## (0001) surface of β-Si3N4 with NH2 and NH coverages of 6.0 and 6.0 nm⁻², Ti atom (bonded to 4 F, and to N of the surface) of intact adsorbed TiF4, adsorbed at an areal density of 0.67/nm²
r2SCAN+rVV10 results
distance from Ti to its nearest bonded F neighbour: 1.76 Å
longest Ti–F bond length: 1.83 Å
titanium–nitrogen bond distance to the surface: 2.13 Å
Δz above the uppermost heavy atom of the adsorbate-free surface: 1.8 Å